Within r2SCAN+rVV10, tetragonal Ag2CdSiTe4 (space group I-4) is found to have an average volume per atom of 31 A^3/atom.
the tetragonal NiPd3S4(110) surface (space group P42/m) (treated as non-magnetic) was studied in r²SCAN, where its surface formation energy equals 1.0 J/m2.